According to r2SCAN, fluorine solute at the Σ5 (210)[001] coincidence-site-lattice symmetric tilt boundary in bcc tungsten (one solute atom per 0.90 nm²) (remark: this method missed its lab check) has a segregation energy from a substitutional site in bulk W (negative if bound) (most stable site) of -3.45 eV.